Compound & System & Functional & Remark & log10 of the first-order rate constant for reaction of the adsorbed species, in s⁻¹, at 250 °C \\
\hline
amorphous SiO2 with 4.1 OH per nm² & reaction O-[C3H9Si]* + Mo(NMe2)4 → O-Mo(NMe2)3* + [C3H9Si]NMe2 (Mo(NMe2)4 = tetrakis(dimethylamido)molybdenum) at a full inhibitor layer of (dimethylamino)trimethylsilane (bound by SiMe3(NMe2) + H* → SiC3H9* + C2H7N; 2.8 per nm²), less one molecule per cell,, 1.45 nm² cell, gas at 10 Pa & transition-state theory on rev-vdW-DF2//r²SCAN+rVV10 & not checked against measurements; from a constrained structure, not a true saddle; one patch of a glass that a learned potential made; the slab has a lower form; with estimated vibrations & -14.0 \\